With PBE+D3(BJ), we obtain for Se replacing Cl (next to 4 Br, 4 Cl and 3 La) in Br3 Cl3 La2 (Pm) (16.7% Se doping) a total spin moment per cell of 1 μ_B and a highest spin magnetic moment among all atomic sites of 0.815 μ_B.
Calculations on a neutral missing Zr atom in O2 Zr1 (Ccce) (biaxial ε_∥ = +2% on (110), 24 atoms/cell) with r2SCAN yield a total spin moment per cell of 4 μ_B and a highest spin magnetic moment among all atomic sites of 0.598 μ_B.
With PBEsol, we obtain for a neutral missing In atom in C2 In1 V1 (R3m) (supercell of 28 atoms) (remark: doubtful: the moment doesn't fit the electron count, so bands are partly filled on this k-mesh) a total spin moment per cell of 1.181 μ_B and a highest spin magnetic moment among all atomic sites of 0.099 μ_B.
With mBJ, we obtain for C replacing N in Al2 In1 N4 Y1 (P-42m) (25% C doping) a total spin moment per cell of 1 μ_B and a highest spin magnetic moment among all atomic sites of 0.403 μ_B.
With PBE, we obtain for P substituting for S (site 1 of 5) in Zn6S5Se (Cm) (1 in 10) (remark: doubtful) a total spin moment per cell of 0.187 μ_B and a highest spin magnetic moment among all atomic sites of 0.035 μ_B.
Calculations on Zn replacing Al (site 2 of 5) in Al5 As3 P2 (R3m) (1/20 substitution) with r2SCAN (remark: doubtful: the moment doesn't fit the electron count, so bands are partly filled on this k-mesh) yield a total spin moment per cell of 0.549 μ_B and a highest spin magnetic moment among all atomic sites of 0.064 μ_B.
Calculations on a neutral C vacancy (site 3 of 4) in SnSi5C6 (R3) (24-atom cell) with PBE (remark: doubtful) yield a total spin moment per cell of 0.125 μ_B and a highest spin magnetic moment among all atomic sites of 0.041 μ_B.
With PBE, we obtain for a neutral missing Ta atom (site 1 of 2) in Li1 Na1 O6 Ta2 (R3) (supercell of 40 atoms) (remark: doubtful: the moment doesn't fit the electron count, so bands are partly filled on this k-mesh) a total spin moment per cell of 4.044 μ_B and a highest spin magnetic moment among all atomic sites of 0.609 μ_B.
With r2SCAN, we obtain for Pb substituting for Al in Ga3AlP2As2 (P1) (1 in 4) a total spin moment per cell of 1 μ_B and a highest spin magnetic moment among all atomic sites of 0.108 μ_B.
Calculations on a neutral Li interstitial in LiAgTaNbO6 (C2) (30-atom cell) with PBE (remark: doubtful) yield a total spin moment per cell of 0.251 μ_B and a highest spin magnetic moment among all atomic sites of 0.056 μ_B.
With PBEsol, we obtain for neutral Cu at an interstitial site in Hf1 O4 Zr1 (P-4m2) (supercell of 24 atoms) (remark: doubtful) a total spin moment per cell of 0.001 μ_B and a highest spin magnetic moment among all atomic sites of 0.000 μ_B.
Calculations on Sn replacing Al in Al1 O3 Sc1 (R3c) (1/8 substitution) with mBJ yield a total spin moment per cell of 1 μ_B and a highest spin magnetic moment among all atomic sites of 0.321 μ_B.
Calculations on Pb replacing Al (6-fold site) in Al4 O8 Sn1 (C2/m) (12.5% Pb doping) with PBEsol (remark: doubtful) yield a total spin moment per cell of 0.468 μ_B and a highest spin magnetic moment among all atomic sites of 0.066 μ_B.
Calculations on neutral N at an interstitial site in bcc Fe (supercell of 32 atoms) with PBEsol (remark: doubtful: two programs disagree under PBEsol) yield a total spin moment per cell of 67.4 μ_B and a highest spin magnetic moment among all atomic sites of 2.228 μ_B.
With PBEsol, we obtain for a neutral missing F atom (site 1 of 4) in Al1 F3 (Cmcm) (supercell of 24 atoms) a total spin moment per cell of 1 μ_B and a highest spin magnetic moment among all atomic sites of 0.098 μ_B.
With SCAN, we obtain for Pb replacing Al (site 2 of 4) in Al2 In1 N3 (P3m1) (25% Pb doping) a total spin moment per cell of 0.975 μ_B and a highest spin magnetic moment among all atomic sites of 0.405 μ_B.